Computed values

According to PET-OMat-S (machine-learned potential), tetragonal HfZrNbN3 (space group I4mm) has a formation energy of -1.55 eV/atom.
According to DFT-PBE, neutral Va(O) (next to 1 Nb and 2 V) in triclinic NbVO5 (space group P1) (28-atom supercell, elemental reference states) has an energy of formation of 2.29 eV.